DFT results

| Compound | Space group | Functional | Field gradient Vzz (O) [×10²¹ V/m²] | Field gradient's asymmetry (O) | Quadrupole coupling size (O) [MHz] | Highest NQR line (O) [MHz] |
|---|---|---|---|---|---|---|
| Sn3Gd5O | I4/mcm | r²SCAN | -0.09 | 0.00 | 0.056 | 0.017 |